{"compound": "scandium and tungsten co-doped Hf₀.₅Zr₀.₅O₂, monoclinic P21/c polymorph, 6.25% and 3.12% of cation sites respectively", "system": "relaxed lattice parameters and positions (zero stress), one Zr₁₅Hf₁₄Sc₂WO₆₄ SQS, no configurational averaging", "method": "r2SCAN+rVV10", "average Bader charge of Sc [e]": 2.12, "average Bader charge of Hf [e]": 2.72, "average Bader charge of Zr [e]": 2.68, "average Bader charge of W [e]": 3.14, "average Bader charge of O [e]": -1.34}
{"compound": "amorphous InGaZnO₄ generated with a cooling rate of 270 K/ps", "system": "O atom (bonded to 1 In and 3 Zn; 2.82 Å from the defect) at interstitial H (charge -1; as H on metal; nearest metals Zn at 1.7 Å, In at 1.9 Å, Ga at 2.9 Å, In at 3.1 Å and Ga at 3.5 Å)", "method": "HSE06 on r2SCAN geometries", "remark": "such values missed their lab check; a learned potential made the glass; usually not the lowest form at this charge; includes a lasting rearrangement of the glass", "¹⁷O quadrupolar coupling constant C_Q [MHz]": -1.54}
{"compound": "Si-doped polar orthorhombic HfO₂ (Pca2₁) with Si on 6.25% of cation sites", "system": "(111) film, biaxial strain ε = 0%, one Hf₃₀Si₂O₆₄ quasirandom cell, lowest-lying unconstrained +P to −P path found, 32 f.u.", "method": "r²SCAN", "remark": "not checked against measurements", "polarisation switching barrier [meV per formula unit]": 16.8}
{"compound": "gas-phase electron-impact dissociative ionization e + VBr₄ → VBr₃⁺ + Br + 2e", "method": "B2GP-PLYP-D3(BJ)//ωB97X-D3(BJ)", "remark": "not checked against measurements", "thermodynamic threshold (T = 0 K) [eV]": 11.32}
{"compound": "interstitial O₂ in amorphous InGaZnO_x (In:Ga:Zn = 3:1:2)", "system": "next to a cavity, relaxed structure at charge 0: triplet O₂ bound to In through one O at 2.59 Å, second O not metal-bound", "method": "r²SCAN", "remark": "a learned potential made the glass; not checked against measurements, and a related check on crystals missed; one site in one model", "correlation energy U [eV]": 0.14}
{"compound": "ferroelectric Pca2_1 Hf₀.₅Zr₀.₅O₂(111) film sandwiched between Ru(0001) electrodes under short-circuit conditions", "system": "10 cation planes thick, ordered alloy, hcp Ru strained to fit the film, abrupt single-domain model, polarization counted from cubic fluorite, at the interface that the polarization points toward", "method": "r2SCAN+rVV10", "remark": "not checked against measurements", "area-normalised count of contacts from film hafnium to electrode ruthenium [per nm²]": 13.3, "min. contact length (film Hf to electrode Ru) [Å]": 2.99, "avg. contact length, film Hf to electrode Ru [Å]": 3.29}
{"compound": "cubic SrTiO3", "space_group": "Pm-3m", "system": "Cu on Sr's site", "method": "DD-RSH-CAM", "remark": "this method missed its lab check", "upper limit of the stable charge-state range [e]": 1, "lowest thermodynamically stable charge state [e]": -1}
{"compound": "TiCl₄* on bixbyite Y₂O₃(111) fluorinated with 3.1 bridging F per nm²", "system": "molecular adsorption, coverage 0.52 nm⁻²", "method": "ωB97M-V//r2SCAN+rVV10", "remark": "not checked against measurements; partly dissociated, with a bond stretched by over 18%; a bond of the surface opens", "adsorption energy (negative if bound) [eV]": -2.96}
{"compound": "Si-terminated NiSi₂(111) slab with Br substituted at one Si site 4.6 Å below the surface", "method": "r2SCAN+rVV10 on rescaled rev-vdW-DF2 geometries", "remark": "the same calculation in rev-vdW-DF2 missed its lab check on pure metals", "E_f(Br_Si) vs. HBr(g) − 0.5 H₂(g) and solid Si [eV]": 3.93}
{"compound": "α-quartz SiO₂", "system": "substitutional Cr impurity at the Si site, charge +1, spin 1/2, about C2 symmetry, nucleus: Cr with 4 O at 1.67 to 1.68 Å, part of the defect and with the most spin", "method": "PBEsol on HSE06 geometries", "remark": "not checked against measurements", "nuclear quadrupole coupling e²qQ/h of ⁵³Cr [MHz]": 28.9}
{"compound": "Al₂Lu", "space_group": "Fd3̄m", "system": "Al self-interstitial, interstitial void site, not a split interstitial, lowest-energy configuration found", "method": "RPBE + dilute-defect thermodynamics with r2SCAN vibrations", "remark": "not checked against measurements", "log10 ceq (per lattice site) at 400 °C, stoichiometric composition": -25.3, "base-10 logarithm of the equilibrium number of defects per lattice site at 400 °C in off-stoichiometric material with 0.2 at.% excess aluminum": -23.0, "base-10 logarithm of the equilibrium number of defects per lattice site at 400 °C in off-stoichiometric material with 0.2 at.% excess lutetium": -27.7}
{"compound": "reaction Rh(C2H4)2(acac)(g) + 47/2 H2O2(g) → Rh(s) + 9 CO2(g) + 31 H2O(g)", "system": "acac: acetylacetonate", "method": "rev-vdW-DF2", "remark": "this method missed its lab check, putting depositions too far uphill", "ΔEel for the reaction [eV]": -73.09, "free energy change of the reaction at 200 °C, 1 bar of each gas [eV]": -83.58, "free energy change of the reaction at 300 °C, 1 bar of each gas [eV]": -85.66, "free energy change of the reaction at 400 °C, 1 bar of each gas [eV]": -87.67}